DFT (r2SCAN) run on amorphous InGaZnO4 of low density (5.24 g/cm³), Ga atom (with a share of the trapped electrons; neighbours O at 1.88, 1.91 and 1.93 Å; nearest metal Zn at 2.51 Å; 1.46 Å from the defect) at an O vacancy (charge 0; the missing O was bonded to 1 In, 1 Ga and 1 Zn; nearest metals Ga at 1.5 Å, Zn at 1.7 Å, In at 2.3 Å, Zn at 3.0 Å and Zn at 3.2 Å) (remark: not checked against measurements; a learned potential made the glass; the structure isn't a minimum in HSE06; with the core hole its sign may differ) finished: initial-state Ga 1s core-level shift (CLS) from the mean Ga binding energy in the defect-free film = 0.21 eV, initial-state gallium 1s core-electron binding energy minus that of the same atom without the defect = 0.12 eV
DFT (r2SCAN) run on single Cd atom inserted into an organosilicate glass network (SiCOH) with a 2:3 ratio of methyl groups to Si atoms, mean over cells' lowest sites (remark: not checked against measurements; the glass is a bond-switching model) finished: charge-state transition level (2+/+) referenced to the VBM = 1.70 eV, charge-state transition level (+/0) referenced to the VBM = 2.11 eV
RPBE//r2SCAN+rVV10 run on m-ZrO2(-111) surface hydroxylated with 4.5 bridge-bonded OH per nm², reaction O-H* + GaMe3 → O-GaMe2* + CH4 (first ligand exchange), 1.33 nm² cell (remark: r2SCAN+rVV10 missed its lab check on barriers) finished: transition-state energy relative to the adsorbed state = 1.24 eV, ETS relative to separated reactants = 1.21 eV, ΔE‡_rev (adsorbed products) = 1.15 eV
DFT (r2SCAN) run on vanadium disilicide (No. 180), freestanding 0.21-nm-thick (0001)-oriented thin film, 1 atomic layer, 300 K, current along [11-20] (remark: not checked against measurements; magnetic here, unlike the bulk, perhaps spuriously) finished: ballistic conductance per unit width G/W = 3.84 G₀/nm, specific ballistic conductance Gb/A = 1.41 ×10¹⁵ S/m², ballistic G/A as a fraction of the bulk value = 3.46, bulk-normalized conductivity (CRTA, same τ as bulk) = 13.4, relative contribution of the majority spin channel to the total ballistic conductance = 41 %
r2SCAN ΔSCF on r2SCAN+rVV10 geometries run on clean (0001) surface of ruthenium, C atom (bonded to 3 H and C) of intact adsorbed SiMe3(OEt), coverage 0.99 per nm² (remark: not checked against measurements; at best metastable, as a reacted form is lower) finished: core-level C 1s binding-energy shift (relative to C bonded to 3 H and C in gaseous SiMe3(OEt), after adding the adsorbate-free surface's work function) = -0.70 eV, initial-state part of the C 1s shift (relative to C bonded to 3 H and C in gaseous SiMe3(OEt), after adding the adsorbate-free surface's work function) = 1.61 eV, final-state (screening) part of the C 1s shift (relative to C bonded to 3 H and C in gaseous SiMe3(OEt), after adding the adsorbate-free surface's work function) = -2.31 eV
hybrid DFT (HSE06) run on 4H-silicon carbide, Sb incorporated on the C sublattice (Sb_C), on the 2b site with 4 Si neighbours at a mean 1.88 Å, with the pure elements as reservoirs (remark: not checked against measurements) finished: formation energy ΔEf with the Fermi level at the center of the bandgap = 6.79 eV, defect charge state q (EF at midgap) = 1 e, E_f(q = +1, EF = E_VBM) = 5.22 eV, E_f(q = 0, EF = E_VBM) = 8.17 eV
r2SCAN ΔSCF on r2SCAN+rVV10 geometries run on clean NiSi(010) slab (Miller indices referred to the Pnma cell with b shortest), surface Ni atom (bonded to 4 Si, and to Se of the adsorbate; 0.2 Å above the adsorbate-free surface's top heavy atom) beside intact adsorbed H2Se, coverage 0.89 per nm² (remark: its lab check passed, but had no case like this; the thin slab distorts; the surface is metastable, as it has a lower form; at best metastable, as a reacted form is lower) finished: Ni 2p3/2 core-level shift with respect to the substrate line = -0.70 eV, Ni 2p3/2 BE shift from the substrate line (initial-state part only) = -0.68 eV, final-state (screening) contribution to the Ni 2p3/2 binding energy shift from the substrate line = -0.02 eV
r2SCAN+rVV10 run on wurtzite-structure GaN containing 16.7 at.% zinc and 16.7 at.% titanium relative to total cations, (0001) film at 0% biaxial strain, one quasi-random Ga32Zn8Ti8N48 cell finished: effective CN of N = 3.9, mean interatomic distance from N to its bonded neighbors = 1.952 Å
ωB97M-V/SMD//B3LYP-D4 run on third transition state in the aqueous cleavage of the Si-O bond of Si(OH)2F-OSiH3 (a cluster model of SiO2) by H3PO4 with H3O⁺, 3 further explicit waters, etchant at 1 mol/L, its parts already together, associative path; at this point: Si-O breaks finished: WBI of the Si–O bond to the leaving group = 0.20, q_IAO(central Si) = 1.97 e, IAO charge on the leaving O = -0.86 e
r2SCAN+rVV10//rev-vdW-DF2 run on reaction Rh(Me-amd)(CO)2(g) + NH3(g) → Rh(s) + 3 HCN(g) + 2 CO(g) + 5/2 H2(g) + CH4(g), Me-amd: N,N'-dimethylacetamidinate (remark: this method missed its lab check, putting depositions too far uphill) finished: reaction energy (electronic) = 6.52 eV, Gibbs free energy of reaction at 200 °C and 1 bar partial pressure of each gas = 1.34 eV, Gibbs free energy of reaction at 300 °C and 1 bar partial pressure of each gas = 0.45 eV, Gibbs free energy of reaction at 400 °C and 1 bar partial pressure of each gas = -0.44 eV
CCSD(T)//ωB97X-D3(BJ) run on gas-phase reaction e + Mo(CO)2 → CO⁺ + Mo(CO) + 2e (remark: not checked against measurements; a ground state's spin is unsure) finished: Eth (thermochemical, 0 K) = 15.74 eV
vdW-DF2 run on 1,4-di-tert-butyl-1,4-diazabutadiene adsorbed on bare Cu(111), coverage 0.67 per nm², intact finished: length of the shortest adsorbate-to-surface N-Cu bond = 2.13 Å
DFT (r2SCAN) run on O vacancy near the SiO2/strained-Si0.75Ge0.25(001) interface, strain set by Si, 2.0 Å into the amorphous SiO2 from interface 1, total charge 0, reaction: Si-Si + H2 → Si-H + H-Si (remark: one path at one site in one model; may include a change elsewhere in the stack; not checked against measurements) finished: ETS relative to neutral site + H2(g) = 2.01 eV, final-state energy relative to the isolated neutral site and gas-phase H2 = -0.35 eV
DD-PBE0 on HSE06 geometries run on bixbyite indium sesquioxide, interstitial O (O_i), charge -1, spin 1/2, about C1 symmetry, nucleus: In with 6 O at 2.14 to 2.23 Å, 3.64 Å from the atom with the most spin (remark: this charge is never the stable one; the isotropic part lacks core polarization) finished: ¹¹⁵In isotropic hyperfine constant = -54.1 MHz, anisotropic ¹¹⁵In hyperfine interaction constant b (A∥ = a + 2b) = 1.04 MHz
transition-state theory on r2SCAN+rVV10 run on methylated amorphous SiO2 (a model of SiOCH), with 2.8 Si-CH3 and 1.4 OH per nm², carrying the product of Ru(chd)(CO)3 → Ru(chd)(CO)2* + CO, reaction Ru(chd)(CO)2* + H2 → Ru(chd)(CO)2(H2) (which leaves the surface), 1.45 nm² cell, gas at 10 Pa (remark: not checked against measurements; one patch of a glass that a learned potential made; the slab may have a lower form) finished: log10 of the net turnover frequency in s⁻¹ at 150 °C, neglecting competing reactions = 0.8, log10 of the net turnover frequency in s⁻¹ at 250 °C, neglecting competing reactions = 1.6, log10 of the net turnover frequency in s⁻¹ at 350 °C, neglecting competing reactions = 2.1, log10 of the net turnover frequency in s⁻¹ at 450 °C, neglecting competing reactions = 2.5
r2SCAN+rVV10 run on clean Si(001)-(2×1) surface, gain peak (mostly the symmetric Si-H stretch of SiH2 bonded to C and Ge) in the infrared difference spectrum (after less before, reacting groups only, field normal to the surface, 20 cm-1 line width) of the step SiH3CH3(g) → SiH2CH3* + H* (at neighbouring atoms of two dimers in one row (bare Si and bare Ge)), 2.4 nm² cell (remark: the product may have lower forms) finished: ν̃_harm = 2201 cm^-1
DFT (r2SCAN) run on non-polar orthorhombic (Pbcn) ZrO2 with Sc on 6.25% of the cation sites and F on 3.12% of the anion sites, stress-free, one quasi-random Zr30Sc2O62F2 cell (remark: not checked against measurements) finished: energy relative to the polar orthorhombic Pca2_1 phase = 76.4 meV per formula unit
RPBE run on single W adatom on Mo(110) with Sn in a quarter of its top layer (remark: the same calculation in r2SCAN+rVV10 missed its lab check on metal adatoms; the added element's arrangement is assumed) finished: adsorption energy relative to the free atom (negative = bound) = -5.270 eV
RPBE + harmonic transition-state theory on rescaled r2SCAN geometries and vibrations run on copper dialuminide (No. 140), interstitial O diffusion, in the slowest direction, within the (001) plane (remark: not checked against measurements) finished: base-10 logarithm of the diffusivity D (m²/s) at 100 °C = -28.5, base-10 logarithm of the diffusivity D (m²/s) at 400 °C = -18.2, base-10 logarithm of the diffusivity D (m²/s) at 800 °C = -13.5, activation energy for diffusion from the Arrhenius slope at 400 °C = 1.70 eV, log₁₀ of the diffusivity prefactor in m²/s at 400 °C = -5.5
hybrid DFT (HSE06) run on SiO2 on Si(001), Si dangling bond (backed by three Si, a model of the Pb1 centre) with added Br near the interface, 0.7 Å into the Si from interface 2 (remark: one site in one model; the site was built around H, so may be tight; a lower structure may be missing; not checked against measurements) finished: binding energy Eb referenced to an isolated Br atom, positive for a bound state, with the defect charge unchanged at 0 = 2.82 eV, binding energy relative to an isolated Br atom with the Fermi level at the Si valence band maximum (positive = bound) = 2.82 eV, binding energy relative to an isolated Br atom with the Fermi level at Si midgap (positive = bound) = 2.82 eV, dissociation energy to release a free Br atom with the Fermi level at the CBM of Si (positive if bound) = 2.64 eV
rev-vdW-DF2 run on Al(CH3)Cp adsorbed on Al-terminated Al3Ta(110) finished: adsorbate net charge from Bader charge analysis = -0.29 e, ΔWF on adsorption, 1.4 nm² per adsorbate = -0.36 eV, upper end of the adsorbate's harmonic vibrational spectrum = 3133 cm^-1
harmonic transition-state theory on r2SCAN+rVV10//rev-vdW-DF2 run on elementary step SiF2I2* → SiF2I* + I* on the Ru/Si-terminated (110) surface of RuSi in the CsCl structure type (remark: the same calculation in rev-vdW-DF2 missed its lab check on barriers; it probably has a faster way to split) finished: log10 of the backward rate constant in site⁻¹ s⁻¹ at 300 °C and unit coverages = -7.5, reactive sticking coefficient at 300 °C (log10) = -0.1
ωB97X-D3(BJ) run on gaseous GeClI2, name: chlorodiiodogermyl radical finished: Ge–Cl separation = 2.150 Å, distance from central Ge to ligand I = 2.490 Å, ∠Cl–Ge–I = 108 deg, I-Ge-I bond angle = 111 deg
HISS run on V_O in amorphous In-Ga-Zn-O (In:Ga:Zn = 2:3:1 at. ratio), 174-atom sample no. 8, Fermi level at the conduction band minimum, against ½O2 (remark: a learned potential made the glass; not checked against measurements) finished: ΔEf of the most stable configuration among the sites, q = 0 = 2.63 eV
transition-state theory on rev-vdW-DF2//r2SCAN+rVV10 run on bare tungsten(110), reaction Hf(NMe2)4 → Hf(NMe2)3* + NMe2* (Hf(NMe2)4 = tetrakis(dimethylamido)hafnium) at a full inhibitor layer of isopropanol (bound by iPrOH → C3H7O* + ½ H2; 4.0 per nm²), 1.48 nm² cell, gas at 10 Pa (remark: not checked against measurements; from a constrained structure, not a true saddle; the product can fall back, so it assumes a further step that takes 1 s; with estimated vibrations) finished: log10 of the net turnover frequency in s⁻¹ at 150 °C, neglecting competing reactions = -38.8, log10 of the net turnover frequency in s⁻¹ at 250 °C, neglecting competing reactions = -35.2, log10 of the net turnover frequency in s⁻¹ at 350 °C, neglecting competing reactions = -32.7
HSE06-D3(BJ)//r2SCAN+rVV10 run on Cu2O(100) surface bearing 5.6 bridging OH groups per nm², representing the native oxide of copper, methoxo(methyl)bis(methylcyclopentadienyl)hafnium adsorbed, 1.43 nm² cell (remark: not checked against measurements) finished: molecular adsorption energy (negative if bound) = -1.33 eV
LDA on PBEsol geometries run on cobalt (No. 194), random distribution of interstitial oxygen, 6.2 per 100 lattice sites, begun with parallel moments finished: N(EF) = 0.98 states/(eV atom)
DFT (r2SCAN) run on a-Ga-Zn-O (cation ratio Ga:Zn = 1:1), Zn atom (bonded to 5 O; 3.43 Å from the defect) at interstitial H (charge -1; as a hydroxyl; nearest metals Ga at 2.2 Å, Ga at 2.4 Å, Zn at 2.4 Å, Zn at 2.6 Å and Zn at 2.7 Å) (remark: such values missed their lab check; a learned potential made the glass; metals trap two of the electrons, and in HSE06 such forms are almost never as stable as charge +1; includes a lasting rearrangement of the glass) finished: zinc-67 quadrupolar coupling C_Q = 12.0 MHz, asymmetry ηQ of the quadrupole coupling tensor = 0.43
r2SCAN+rVV10 run on a shorted capacitor of polar (Pca21) HfO2 (001) between V(110) electrodes, 8 cation planes thick, bcc V strained to fit the film, abrupt single-domain model, polarization counted from cubic fluorite, planes counted from the interface that the polarization points away from (remark: not checked against measurements) finished: PDOS of cation plane 7 at the Fermi level = 0.028 per eV per cation, PDOS of cation plane 8 at the Fermi level = 0.29 per eV per cation
DFT (PBEsol) run on wurtzite Al0.75Sc0.25N with silicon substituted on 6.25% of cation sites and a compensating cation-vacancy concentration of 2.08% of cation sites, (0001) film at -2% biaxial strain, one quasi-random Al32Sc12Si3N48 cell (remark: not checked against measurements) finished: static dielectric constant in the c-plane, strain-clamped = 9.64, static dielectric tensor component ε33 at fixed strain = 12.24
ωB97M-V//ωB97X-D3(BJ) run on gaseous CuH2, name: copper dihydride finished: Cu 3d AO contribution to the excess-electron MO (optimized anion) = 61 %, Cu 4s AO contribution to the excess-electron MO (optimized anion) = 32 %, H 1s AO contribution to the excess-electron MO (optimized anion) = 7 %, r.m.s. radius of the attached electron's orbital in the geometry-optimised anion = 1.3 Å
r2SCAN+rVV10 run on SF6 adsorbed on the fluorinated m-HfO2(-111) surface with a surface F density of 18.3 nm⁻², coverage 0.76 per nm², intact (remark: the surface is metastable, as it has a lower form) finished: Q_Bader(adsorbate), net = 0.00 e, ΔE_vac on adsorption = -0.23 eV